DFT results

HSE run on monoclinic lithium neptunium hafnium oxide (Li2NpHfO6) (space group P21/c) finished: computed bandgap energy = 3.94 eV
r²SCAN run on tetragonal hafnium zirconium titanium phosphide (HfZrTi2P2) (space group I4mm) finished: real part of the dielectric function at 633 nm = -0.82, imaginary part of the dielectric function at 633 nm = 21
r²SCAN run on Na3Ag3HgF8 (space group R-3m) finished: Ag 4d orbital occupancy per atom = 10, band center ε_4d − E_VBM of occupied Ag states = -0.78 eV, Hg 5d orbital occupancy per atom = 9.9, band center ε_5d − E_VBM of occupied Hg states = -4.84 eV, F 2p orbital occupancy per atom = 5.7, band center ε_2p − E_VBM of occupied F states = -3.14 eV
r²SCAN+U run on Ba3Fe2PtO9 (space group P63mc) finished: magnetic moment = 0.00 Bohr magnetons per atom
r²SCAN run on SrPtSbO6 (space group P312) finished: Pt 5d orbital occupancy per atom = 7.3, platinum 5d band centre (filled states only, Fermi level at zero) = -4.23 eV, Sb 5s orbital occupancy per atom = 0.7, antimony 5s band centre (filled states only, Fermi level at zero) = -7.99 eV, Sb 5p orbital occupancy per atom = 1.0, antimony 5p band centre (filled states only, Fermi level at zero) = -4.93 eV
r²SCAN run on tetragonal iron germanide (Fe4Ge) (space group I4/m) finished: Fe 3d orbital occupancy per atom = 6.8, iron 3d band centre (filled states only, Fermi level at zero) = -2.60 eV, Ge 4s orbital occupancy per atom = 1.5, germanium 4s band centre (filled states only, Fermi level at zero) = -9.74 eV, Ge 4p orbital occupancy per atom = 3.3, germanium 4p band centre (filled states only, Fermi level at zero) = -4.53 eV
HSE run on hexagonal rubidium osmium oxide (RbOsO3) (space group P63/mmc) finished: computed bandgap energy = 2.11 eV
r²SCAN run on monoclinic Mg-Al compound Mg18Al11 (space group Cm) finished: electron population outside the atomic regions per formula unit = 0.98
r²SCAN run on MnGa2 (space group P4/mmm) finished: imaginary part of the interband dielectric function at 3 eV = 18, imaginary part of the interband dielectric function at 5 eV = 12
r²SCAN run on orthorhombic yttrium nickel selenide (Y2NiSe) (space group Cmcm) finished: imaginary part of the interband dielectric function at 3 eV = 6.0, imaginary part of the interband dielectric function at 5 eV = 6.0
r²SCAN run on tetragonal Zr6CON (space group P42nm) finished: abs. cross section per particle volume (small sphere in water, 400–700 nm) = 16 μm²/μm³, abs. cross section per particle volume (small sphere in water, 700–1350 nm) = 7.3 μm²/μm³
r²SCAN run on orthorhombic iridium platinum silicide (IrPtSi2) (space group Pmc21) finished: orbital-resolved DOS at E_F for Ir 5d (eV⁻¹ per Ir atom) = 0.14, orbital-resolved DOS at E_F for Pt 5d (eV⁻¹ per Pt atom) = 0.082, orbital-resolved DOS at E_F for Si 3p (eV⁻¹ per Si atom) = 0.10
r²SCAN run on cubic Y-Rh-Ga compound YRh2Ga (space group Fm-3m) finished: bare conduction-electron plasma energy E_p = 2.75 eV, lowest plasmon energy = 14.45 eV, −ε′/ε″ (633 nm) = 0.33, opaque-surface solar absorptance α_sol = 44 %, daylight transmittance of a 10 nm film = 35 %, average interband dielectric loss factor ε″ over the 800–2500 nm band = 43
r²SCAN+U run on FeMoO4F (space group P4/nmm) finished: mean Bader basin volume V_Bader of Fe = 7.5 Å3, mean Bader basin volume V_Bader of Mo = 10.7 Å3, mean Bader basin volume V_Bader of O = 15.4 Å3, mean Bader basin volume V_Bader of F = 15.2 Å3
r²SCAN run on Rb3CoO2 (space group Pnma) finished: shear modulus = 8.7 GPa, Young modulus = 23.5 GPa, Poisson's coefficient ν = 0.35, crystallographic density D_x = 3.94 g/cm³, incompressibility K = 25.4 GPa, elastic anisotropy index Aᵁ = 0.24
r²SCAN run on monoclinic yttrium scandium arsenide (Y3ScAs4) (space group P2/c) finished: Y 4d orbital occupancy per atom = 1.9, Sc 3d orbital occupancy per atom = 1.7, scandium 3d band centre (filled states only, Fermi level at zero) = -2.23 eV, As 4s orbital occupancy per atom = 1.5, arsenic 4s band centre (filled states only, Fermi level at zero) = -10.43 eV, As 4p orbital occupancy per atom = 4.0